compound  space group  case  functional  remark  result  experiment
orthorhombic YPd2Ge  No. 62  (110) surface plane  DFT-r2SCAN  -  workfunction 4.1 eV  -
rhombohedral CN  No. 166  (0001) surface plane  DFT-r2SCAN  -  surface energy per unit area 0.1 J/m2  -
monoclinic Ag2Zn2Al  No. 15  (010) surface plane  DFT-r2SCAN  -  workfunction 4.2 eV  -
Zr2InC MAX phase  No. 194  -  DFT-r2SCAN  -  calculated density 6.98 g/cm3; decomposition energy (negative if stable) -36 meV per atom; atomisation energy per atom 6.18 eV/atom; DOS at EF 0.26 per eV per atom  density 7.1 g/cm³
Hf2ZrN4  Cmcm  -  the study of doping limits (r2SCAN, against HSE06's band edges)  -  depth of the n-type pinning level below the bottom of the conduction band -1.49 eV; p-type Fermi level limit above Ev 0.37 eV  -
monoclinic NiFeV4O12  No. 5  -  r2SCAN+U  the magnetic order is undecided  net spin moment 0.3 μ_B/atom  -
rhombohedral CaHfSb2  No. 166  -  r2SCAN+rVV10, harmonic  -  frequency of the lowest-lying optic mode at the Brillouin-zone centre (r²SCAN, imaginary taken as negative) 108 cm^-1; highest zone-centre mode frequency from r²SCAN, neglecting LO–TO splitting 197 cm^-1; lowest r2SCAN phonon frequency at zone-boundary points q = G/2 (negative if imaginary) 45 cm^-1; frequency of the most unstable phonon mode from r2SCAN (negative, or 0 if all modes are stable) 0 cm^-1; r²SCAN maximum phonon frequency ω_max 206 cm^-1; mean phonon wavenumber at the r²SCAN level 127 cm^-1  -
orthorhombic TlCaI3  No. 63  -  r2SCAN+U, scaled to measurement  -  Eem(Mn²⁺) from r²SCAN+U 2.04 eV  -
hexagonal Nb3S4  No. 176  -  r2SCAN+rVV10  -  net spin moment 0.0 μ_B/atom  -
cubic AcTe  No. 225  (100) surface plane  DFT (LDA)  -  workfunction 2.9 eV  -
MgInPSe  R3m  -  r2SCAN+rVV10  -  V/N 26 Å³ per atom  -
monoclinic Pd7In5  No. 12  -  DFT-r2SCAN  -  V/N 18 Å³ per atom  -